amorphous phase of In-Ga-Zn-O with 2:3:1 cation stoichiometry, O atom (bonded to 2 In and 2 Ga; 2.89 Å from the defect) at interstitial H (charge +1; as a hydroxyl; nearest metals Ga at 2.4 Å, Ga at 2.5 Å, Ga at 2.9 Å, Ga at 2.9 Å and In at 3.4 Å) by DFT (r2SCAN) (remark: not checked against measurements; a learned potential made the glass; without the cell's charged background, about 0.2 eV higher per unit of positive charge; with the core hole its sign may differ) -> initial-state contribution to the O 1s binding energy shift from the average over O atoms in the defect-free film 0.08 eV, O 1s binding energy shift in the initial-state approximation, relative to the same atom without the defect 0.05 eV
amorphous phase of In-Ga-Zn-O with 1:3:6 cation stoichiometry, O atom (bonded to 1 In, 2 Ga and 1 Zn; 4.00 Å from the defect) at an O vacancy holding two H (charge +2; as one H on metal and a hydroxyl; the missing O was bonded to 3 In and 1 Zn; nearest metals In at 2.2 Å, In at 2.4 Å, Zn at 2.5 Å, In at 3.1 Å and In at 3.2 Å) by DFT (r2SCAN) (remark: not checked against measurements; a learned potential made the glass; without the cell's charged background, about 0.2 eV higher per unit of positive charge; with the core hole its sign may differ) -> initial-state contribution to the O 1s binding energy shift from the average over O atoms in the defect-free film 0.96 eV, O 1s binding energy shift in the initial-state approximation, relative to the same atom without the defect 0.05 eV
amorphous gallium zinc oxide with an atomic Ga:Zn ratio of 2:1, O atom (bonded to 2 Ga and 1 Zn; 2.55 Å from the defect) at an O vacancy (charge 0; the missing O was bonded to 2 Ga and 1 Zn; nearest metals Ga at 1.5 Å, Ga at 1.5 Å, Zn at 2.3 Å, Ga at 2.9 Å and Ga at 3.3 Å) by DFT (r2SCAN) (remark: not checked against measurements; a learned potential made the glass; with the core hole its sign may differ) -> initial-state contribution to the O 1s binding energy shift from the average over O atoms in the defect-free film -0.06 eV, O 1s binding energy shift in the initial-state approximation, relative to the same atom without the defect 0.01 eV
InGaZnO4 in a low-density amorphous state at 4.75 g/cm³, O atom (bonded to 2 Ga and 1 Zn; 3.63 Å from the defect) at an O vacancy holding two H (charge 0; as two H on metals; the missing O was bonded to 2 In, 1 Ga and 1 Zn; nearest metals In at 2.0 Å, Ga at 2.3 Å, Zn at 2.6 Å, In at 2.6 Å and Zn at 3.5 Å) by DFT (r2SCAN) (remark: not checked against measurements; a learned potential made the glass; includes a lasting rearrangement of the glass; with the core hole its sign may differ) -> initial-state contribution to the O 1s binding energy shift from the average over O atoms in the defect-free film 0.10 eV, O 1s binding energy shift in the initial-state approximation, relative to the same atom without the defect 0.13 eV
amorphous gallium zinc oxide with an atomic Ga:Zn ratio of 1:2, O atom (bonded to 2 Ga and 1 Zn; 3.84 Å from the defect) at interstitial H (charge +1; as a hydroxyl; nearest metals Zn at 2.3 Å, Zn at 2.4 Å, Ga at 2.5 Å, Zn at 2.8 Å and Zn at 3.0 Å) by DFT (r2SCAN) (remark: not checked against measurements; a learned potential made the glass; without the cell's charged background, about 0.2 eV higher per unit of positive charge; with the core hole its sign may differ) -> initial-state contribution to the O 1s binding energy shift from the average over O atoms in the defect-free film 0.20 eV, O 1s binding energy shift in the initial-state approximation, relative to the same atom without the defect -0.06 eV
amorphous indium zinc oxide with an atomic In:Zn ratio of 2:1, O atom (bonded to 3 In; 3.56 Å from the defect) at an O vacancy (charge +2; the missing O was bonded to 1 In and 3 Zn; nearest metals Zn at 1.8 Å, Zn at 2.0 Å, In at 2.7 Å, Zn at 2.7 Å and In at 3.3 Å) by DFT (r2SCAN) (remark: not checked against measurements; a learned potential made the glass; without the cell's charged background, about 0.2 eV higher per unit of positive charge; with the core hole its sign may differ) -> initial-state contribution to the O 1s binding energy shift from the average over O atoms in the defect-free film 0.14 eV, O 1s binding energy shift in the initial-state approximation, relative to the same atom without the defect 0.38 eV
amorphous phase of In-Ga-Zn-O with 1:4:1 cation stoichiometry, O atom (bonded to 3 Ga; 3.29 Å from the defect) at interstitial H (charge +1; as a hydroxyl; nearest metals Ga at 2.5 Å, Ga at 2.5 Å, Ga at 2.8 Å, Ga at 2.8 Å and In at 3.0 Å) by DFT (r2SCAN) (remark: not checked against measurements; a learned potential made the glass; without the cell's charged background, about 0.2 eV higher per unit of positive charge; with the core hole its sign may differ) -> initial-state contribution to the O 1s binding energy shift from the average over O atoms in the defect-free film 0.38 eV, O 1s binding energy shift in the initial-state approximation, relative to the same atom without the defect 0.08 eV
a-In2O3, O atom (bonded to 3 In; to 4 In without the defect; 1.90 Å from the defect) at an O vacancy (charge +2; the missing O was bonded to 4 In; nearest metals In at 2.3 Å, In at 2.5 Å, In at 2.5 Å, In at 2.7 Å and In at 3.7 Å) by DFT (r2SCAN) (remark: not checked against measurements; a learned potential made the glass; without the cell's charged background, about 0.2 eV higher per unit of positive charge; with the core hole its sign may differ) -> initial-state contribution to the O 1s binding energy shift from the average over O atoms in the defect-free film 0.06 eV, O 1s binding energy shift in the initial-state approximation, relative to the same atom without the defect -0.10 eV
amorphous indium gallium oxide with an atomic In:Ga ratio of 3:1, O atom (bonded to 2 In and 1 Ga; to 3 In and 1 Ga without the defect; 2.55 Å from the defect) at interstitial H (charge -1; as H on metal; nearest metals In at 1.8 Å, In at 2.0 Å, Ga at 2.9 Å, In at 3.1 Å and In at 3.3 Å) by DFT (r2SCAN) (remark: not checked against measurements; a learned potential made the glass; usually not the lowest form at this charge; without the cell's charged background, about 0.2 eV higher per unit of positive charge; with the core hole its sign may differ) -> initial-state contribution to the O 1s binding energy shift from the average over O atoms in the defect-free film -0.58 eV, O 1s binding energy shift in the initial-state approximation, relative to the same atom without the defect -0.49 eV
amorphous In-Ga oxide (In:Ga = 2:1), O atom (bonded to 3 In and 1 Ga; 3.57 Å from the defect) at an O vacancy (charge 0; the missing O was bonded to 4 In; nearest metals In at 1.8 Å, In at 1.9 Å, In at 2.4 Å, In at 2.5 Å and Ga at 3.5 Å) by DFT (r2SCAN) (remark: not checked against measurements; a learned potential made the glass; with the core hole its sign may differ) -> initial-state contribution to the O 1s binding energy shift from the average over O atoms in the defect-free film 0.11 eV, O 1s binding energy shift in the initial-state approximation, relative to the same atom without the defect -0.05 eV
amorphous In-Ga-Zn oxide (In:Ga:Zn = 3:2:1), O atom (of a hydroxyl; neighbours Ga at 1.86 Å (which has 4 O), In at 2.21 Å (6 O); H at 1.027 Å; 1.03 Å from the defect) at interstitial H (charge -1; as a hydroxyl; nearest metals Ga at 2.3 Å, Zn at 2.6 Å, In at 2.7 Å, Ga at 2.7 Å and Ga at 3.0 Å) by DFT (r2SCAN) (remark: not checked against measurements; a learned potential made the glass; it may ionize in a larger cell; metals trap two of the electrons, and in HSE06 such forms are almost never as stable as charge +1; without the cell's charged background, about 0.2 eV higher per unit of positive charge; with the core hole its sign may differ) -> initial-state contribution to the O 1s binding energy shift from the average over O atoms in the defect-free film 0.45 eV, O 1s binding energy shift in the initial-state approximation, relative to the same atom without the defect 0.47 eV
amorphous indium zinc oxide with an atomic In:Zn ratio of 1:3, O atom (bonded to 3 In and 1 Zn; 3.88 Å from the defect) at an O vacancy (charge +2; the missing O was bonded to 1 In and 3 Zn; nearest metals Zn at 2.2 Å, Zn at 2.2 Å, In at 2.6 Å, Zn at 2.6 Å and Zn at 3.5 Å) by DFT (r2SCAN) (remark: not checked against measurements; a learned potential made the glass; without the cell's charged background, about 0.2 eV higher per unit of positive charge; with the core hole its sign may differ) -> initial-state contribution to the O 1s binding energy shift from the average over O atoms in the defect-free film 0.03 eV, O 1s binding energy shift in the initial-state approximation, relative to the same atom without the defect 0.02 eV
amorphous In-Zn oxide (In:Zn = 1:1), O atom (bonded to 4 In; to 3 In and 1 Zn without the defect; 2.44 Å from the defect) at an O vacancy with one H 2.3 Å away (charge -1; as H on metal; the missing O was bonded to 1 In and 3 Zn; the metals nearest to the vacant site are In at 1.5 Å, Zn at 1.7 Å, Zn at 1.9 Å, Zn at 2.4 Å and Zn at 3.4 Å) by DFT (r2SCAN) (remark: not checked against measurements; a learned potential made the glass; it may ionize in a larger cell; metals trap two of the electrons, and in HSE06 such forms are almost never as stable as charge +1; without the cell's charged background, about 0.2 eV higher per unit of positive charge; with the core hole its sign may differ) -> initial-state contribution to the O 1s binding energy shift from the average over O atoms in the defect-free film -0.05 eV, O 1s binding energy shift in the initial-state approximation, relative to the same atom without the defect -0.58 eV
amorphous phase of In-Ga-Zn-O with 1:1:2 cation stoichiometry, O atom (bonded to 1 In, 1 Ga and 2 Zn; 2.65 Å from the defect) at an O vacancy with one H 3.1 Å away (charge -1; as H on metal; the missing O was bonded to 1 In, 1 Ga and 2 Zn; the metals nearest to the vacant site are In at 1.7 Å, In at 2.1 Å, Zn at 2.2 Å, Ga at 2.7 Å and Zn at 3.2 Å) by DFT (r2SCAN) (remark: not checked against measurements; a learned potential made the glass; metals trap two of the electrons, and in HSE06 such forms are almost never as stable as charge +1; includes a lasting rearrangement of the glass; without the cell's charged background, about 0.2 eV higher per unit of positive charge; with the core hole its sign may differ) -> initial-state contribution to the O 1s binding energy shift from the average over O atoms in the defect-free film -0.94 eV, O 1s binding energy shift in the initial-state approximation, relative to the same atom without the defect -0.55 eV
amorphous gallium zinc oxide with an atomic Ga:Zn ratio of 1:1, O atom (neighbours Ga at 1.80 Å (which has 4 O), Zn at 1.91 Å (4 O), Zn at 1.95 Å (5 O)), defect-free quenched configuration #6 by DFT (r2SCAN) (remark: not checked against measurements; a learned potential made the glass) -> initial-state contribution to the O 1s binding energy shift from the average over O atoms in the defect-free film -0.51 eV
amorphous phase of In-Ga-Zn-O with 5:1:3 cation stoichiometry, O atom (bonded to 1 In, 1 Ga and 2 Zn; 2.71 Å from the defect) at an O vacancy holding two H (charge 0; as two H on metals; the missing O was bonded to 2 In, 1 Ga and 1 Zn; nearest metals Zn at 2.1 Å, Ga at 2.1 Å, In at 2.2 Å, In at 2.3 Å and In at 3.4 Å) by DFT (r2SCAN) (remark: not checked against measurements; a learned potential made the glass; with the core hole its sign may differ) -> initial-state contribution to the O 1s binding energy shift from the average over O atoms in the defect-free film 0.00 eV, O 1s binding energy shift in the initial-state approximation, relative to the same atom without the defect 0.06 eV